With r²SCAN, we obtain for Fr4Au4Se3S (Imm2, #44) (3 GPa) (remark: without LO-TO splitting) a top zone-centre optical mode of 336 cm^-1.

Calculations on Hf2CoN (Cmcm, #63) (uniaxial strain ∥ [010]: -1.6%) with r²SCAN (remark: without LO-TO splitting) yield a top zone-centre optical mode of 497 cm^-1.

Calculations on MgTiAg4 (Cmmm, #65) with GGA-PBEsol (remark: without LO-TO splitting) yield a top zone-centre optical mode of 258 cm^-1.

With GGA-PBEsol, we obtain for CsRbLi2S2 (P4mm, #99) (remark: without LO-TO splitting) a top zone-centre optical mode of 389 cm^-1.